Calculated properties

r2SCAN run on Nb2V2C3 [No. 12], isolated As solute atom finished: dilute heat of solution of As = 2.46 eV, solution enthalpy ΔH_sol of As at the solid solubility limit = 3.68 eV, change in supercell volume due to one As atom = 10.1 Å^3
r2SCAN run on ScNi6Ge4 [No. 187] finished: density = 7.95 g/cc, signed distance to the hull of all other phases (positive above) = -3 meV/atom, atomization energy per atom = 4.74 eV/atom, D(EF) = 0.53 per eV per atom
r2SCAN run on Bi8CoV7O32 [No. 1] finished: V/N = 13.3 Å^3/atom
r2SCAN run on Ti7Ta8CoC16 (30-2) [No. 2], no spin finished: WF = 3.84 eV
r2SCAN run on Hg2Cd2ZnSe5 [No. 5] finished: V/N = 27.7 Å^3/atom
HSE06 run on Li3SbS4 [No. 31] finished: calculated minimum direct band gap = 3.41 eV, bandgap calculated with spin–orbit coupling (SOC) = 3.31 eV
r²SCAN+rVV10 run on TiSn3Ge8Te12 [No. 8] finished: V/N = 28.5 Å^3/atom
r²SCAN+rVV10 run on orthorhombic Sr2Si finished: shear modulus of elasticity = 19 GPa, modulus of elasticity = 48 GPa
r2SCAN run on MgIn2S4 (100) [No. 227] finished: specific surface energy = 0.50 J/m^2
r2SCAN run on La23CoAl72 [No. 187] finished: V/N = 22.1 Å^3/atom
r2SCAN run on Fe3Ni3B2 [P21], (100) surface finished: specific surface energy = 2.50 J/m^2
HSE06 run on Al2SiS [No. 122] finished: ΔHf = -0.43 eV/atom